We ran r²SCAN on HSE06 geometries on carbon in an interstitial position paired with fluorine in an interstitial position in diamond cubic elemental silicon in Fd-3m (q = 0, S = 1/2, approximate Cs symmetry) (remark: sensitive to the k-mesh) and found that its net unpaired spin on all carbon atoms combined is 0.57 electrons, its net unpaired spin on all fluorine atoms combined is 0.00 electrons and its net unpaired spin on all silicon atoms combined is 0.43 electrons.
We ran r²SCAN on HSE06 geometries on hydrogen in an interstitial position paired with hydrogen in an interstitial position in 4H-carborundum (4H phase, S = 1/2 center with net charge -1 e, local symmetry close to C1) (remark: this charge is never the stable one) and found that its net unpaired spin on all carbon atoms combined is 0.36 electrons, its net unpaired spin on all hydrogen atoms combined is 0.45 electrons and its net unpaired spin on all silicon atoms combined is 0.18 electrons.
When C on O's site next to F on O's site in monoclinic HfO2 in P21/c (charge +2, spin 1/2, on the O site with 3 Hf at a mean 2.08 Å and the O site with 3 Hf at a mean 2.08 Å, about C1 symmetry) is calculated with DD-PBE0 on HSE06 geometries, the net unpaired spin on all carbon atoms combined is 0.72 electrons, the net unpaired spin on all fluorine atoms combined is 0.01 electrons, the net unpaired spin on all hafnium atoms combined is 0.07 electrons and the net unpaired spin on all oxygen atoms combined is 0.20 electrons.
We ran HSE on a chlorine substitutional in cubic diamond (carbon) (spin-3/2 center with charge 0 and roughly C_2v symmetry) (remark: the ground state is unsure) and found that its net unpaired spin on all carbon atoms combined is 2.43 electrons and its net unpaired spin on all chlorine atoms combined is 0.57 electrons.
We ran PBEsol on HSE06 geometries on substitutional carbon on the oxygen site paired with substitutional gallium on the silicon site in α-quartz silicon(IV) oxide in P3_221 (charge state -1, total spin 1, approximate point group C1) and found that its net unpaired spin on all carbon atoms combined is 1.65 electrons, its net unpaired spin on all gallium atoms combined is 0.03 electrons, its net unpaired spin on all oxygen atoms combined is 0.23 electrons and its net unpaired spin on all silicon atoms combined is 0.09 electrons.
We ran PBEsol on HSE06 geometries on substitutional carbon on the silicon site paired with hydrogen in an interstitial position in beta-trisilicon tetranitride (q = 0, S = 1/2, approximate Cs symmetry) (remark: this charge is never the stable one) and found that its net unpaired spin on all carbon atoms combined is 0.54 electrons, its net unpaired spin on all hydrogen atoms combined is 0.02 electrons, its net unpaired spin on all nitrogen atoms combined is 0.31 electrons and its net unpaired spin on all silicon atoms combined is 0.13 electrons.